Computed values

Task: estimate the CCSD(T)//ωB97X-D3(BJ) result for the gas-phase dissociation Mo(MeCp)(NO) → Mo(MeCp) + NO (remark: not checked against measurements; a large triples correction; a ground state's spin is unsure; spin-contaminated).
Answer: BDE at 0 K 3.65 eV

Q: What does PBE0-D3(BJ)//ωB97X-D3(BJ) give for the gas-phase dissociation NiF(iPr-amd) → Ni(iPr-amd) + F (iPr-amd: N,N'-diisopropylacetamidinato) (remark: not checked against measurements)?
A: The BDE at 0 K is 5.01 eV.

Task: estimate the CCSD(T)//ωB97X-D3(BJ) result for NbF5(OH2) → NbF4(OH2) + F (gas phase) (remark: not checked against measurements).
Answer: BDE at 0 K 5.42 eV

Task: estimate the B2GP-PLYP-D3(BJ)//ωB97X-D3(BJ) result for the gas-phase dissociation SeMe(tBu) → SeMe + tBu (remark: not checked against measurements).
Answer: BDE at 0 K 2.44 eV

Q: What does B2GP-PLYP-D3(BJ)//ωB97X-D3(BJ) give for the gas-phase dissociation Co(NH2)(iPr-amd) → Co(iPr-amd) + NH2 (iPr-amd: N,N'-diisopropylacetamidinato) (remark: not checked against measurements; spin-contaminated; an electronic state is unsure)?
A: The BDE at 0 K is 4.02 eV.

Q: What does ωB97M-V//ωB97X-D3(BJ) give for the gas-phase dissociation SeMe(OSiMe3) → Se(OSiMe3) + CH3 (remark: not checked against measurements)?
A: The BDE at 0 K is 2.55 eV.

Task: estimate the PBE0-D3(BJ)//ωB97X-D3(BJ) result for the gas-phase dissociation WCl5(OtBu) → WCl4(OtBu) + Cl (remark: not checked against measurements).
Answer: BDE at 0 K 2.35 eV

Q: What does CCSD(T)//ωB97X-D3(BJ) give for the gas-phase dissociation Se(NEtMe)2 → Se(NEtMe) + NEtMe (remark: not checked against measurements)?
A: The BDE at 0 K is 1.87 eV.